Simulation summary

pre-reaction complex of the gas-phase reaction HfCl4 + Si(CH3)(OSiH3)3 → Hf(CH3)Cl3 + SiCl(OSiH3)3, singlet; second reactant: a molecular model of a methyl; surface modeled: a low-k organosilicate
functional: ωB97X-D3(BJ)
entropy change from the isolated reactants at 298 K and 1 bar: -184.8 J/(mol K)
length of the additional Hf-O bond between the two reactants: 2.30 Å
Hf–O Mayer BO (additional inter-reactant bond): 0.32
Hirshfeld charge of the first reactant fragment: -0.11 e

Mo2N (dimolybdenum nitride) in I4_1/amd, randomly distributed Mo vacancies, 6.2 defects per 100 lattice sites, i.e. 9% of the Mo sublattice
functional: DFT (PBEsol)
remark: the perfect host distorts too; even the perfect host changes shape in PBEsol, so it may not keep this structure
typical nearest-neighbor distance d(N–N): 2.78 Å
typical separation of N from its nearest Mo neighbour: 2.06 Å
typical nearest-neighbor distance d(Mo–Mo): 2.72 Å